The reaction MoCl5 → MoCl4* + Cl* at a full inhibitor layer of butanethiol (bound by BuSH → C4H9* + S* + ½ H2; 2.7 per nm²) on W (110), bare (supercell area of 1.48 nm²) was studied in rev-vdW-DF2//r2SCAN+rVV10 (remark: not checked against measurements; the inhibitors move aside, over an unknown barrier), where its reaction energy with the products still adsorbed, referenced to the separated reactants equals -4.35 eV.